First-principles data

- Ga5PBi2Sb2 (R3m): MS-B86bl electronic density of states near the Fermi level (within about 0.2 eV) 0.075 states/eV per atom
- FeCu4S4 (I-42m), +2% uniaxial strain along [001]: MACE-MPA-0 (machine-learned potential) lowest zone-centre optic mode frequency (negative when imaginary) 84.88 1/cm
- barium calcium cadmium telluride BaCaCdTe3 (Cmcm): DFT (PBEsol) formation enthalpy -1.27 eV per atom
- AgBGeO4 (I-4): PET-OMAD-S (machine-learned potential) Hill shear modulus 41.69 GPa, polycrystalline Young's modulus (Hill) 110.2 GPa, C11 165.8 GPa, C12 76.75 GPa, C13 81.88 GPa, C33 122.2 GPa
- barium tantalum selenide BaTa2Se6 (P-31m): r2SCAN meta-GGA hole conductivity effective mass (directional harmonic mean) 0.525 m_0
- Ba2CaZn3O3S3 (R3), -1.5% biaxial strain in the (0001) plane: r2SCAN meta-GGA (remark: without LO-TO splitting) highest-frequency Γ mode without LO–TO splitting 549 1/cm
- Ga2Se2S (Cm): r2SCAN+D3(BJ) volume per atom 22.2 Å³ per atom
- GeS2 (Pna2_1), with the lattice vectors of SiS2: r2SCAN meta-GGA lowest zone-centre optic mode frequency (negative when imaginary) 75.88 1/cm, direction-averaged optical dielectric constant 5.866, orientationally averaged refractive index in the long-wavelength limit 2.422; vs observed: unstrained GeS2 (amorphous): refractive index = 2.1635 (at 532 nm)
- SnSi4Ge2C (Cm), under biaxial strain of -4.5% in the (001) plane: GFN1-xTB (tight binding) elastic strain energy 27.50 meV/atom, average in-plane stress (tensile positive) -4.768 GPa
- Hg3Cd5S5Se3 (P3m1): PET-MAD-S 1.6 (machine-learned potential) (remark: without LO-TO splitting) highest-frequency Γ mode without LO–TO splitting 282 1/cm
- intermetallic BaHgIn3 (I-4m2): DFT (PBEsol) electronic density of states near the Fermi level (within about 0.2 eV) 0.381 states/eV per atom, Hill shear modulus 13.20 GPa, polycrystalline Young's modulus (Hill) 35.82 GPa, C11 57.39 GPa, C12 25.06 GPa, C13 37.86 GPa
- rubidium copper oxide RbCuO (I4/mmm): AK13 direction-averaged optical dielectric constant 3.211, orientationally averaged refractive index in the long-wavelength limit 1.792